Simulation summary

Compound; Space group; System; Method; Electron affinity [eV]
ordered GeS0.2Se0.6Te0.2; R3m; (11-20) slab, t_film = 4.0 Å; HSE; 3.76